Formula	Space group	System	Functional	Remark	Result
GaAlSb2	P-4m2, tetragonal	Ag_i, an ordered alloy	r2SCAN+rVV10	the guest may have taken a host atom's site	QTAIM charge of the Ag atom with the defect in the -1 charge state -0.17 e
fluorite ceria	-	Ag_i	r2SCAN	-	QTAIM charge of the Ag atom with the defect in the +2 charge state 0.85 e; QTAIM charge of the Ag atom with the defect in the +1 charge state 0.65 e
As2Se3	C2/m	Ag on As's site, on the 4i site with 6 Se neighbours at a mean 2.68 Å	r2SCAN+rVV10	-	QTAIM charge of the Ag atom with the defect in the -1 charge state 0.40 e; QTAIM charge of the Ag atom with the defect in the -2 charge state 0.33 e; QTAIM charge of the Ag atom with the defect in the -4 charge state 0.32 e